Computed values

According to HSE06 on r2SCAN geometries, a Ga atom (bonded to 4 O at 1.84 to 1.88 Å) in low-density amorphous structure of InGaZnO4 at 5.24 grams per cubic centimetre (defect-free, quenched sample 8) (remark: such values missed their lab check; a learned potential made the glass) has a ⁷¹Ga quadrupole coupling constant (C_Q) of 11.6 MHz.